{"formula": "MgCd2Zn3O6 (magnesium cadmium zinc oxide)", "sg": "C222", "case": "-0.5% biaxial strain in the (010) plane", "xc": "DFT (PBE)", "electron effective mass [mₑ]": 0.12}
{"formula": "alpha-TeO2", "sg": "P41212", "case": "-3.6% uniaxial strain along [110]", "xc": "DFT (PBE)", "electron effective mass [mₑ]": 0.69}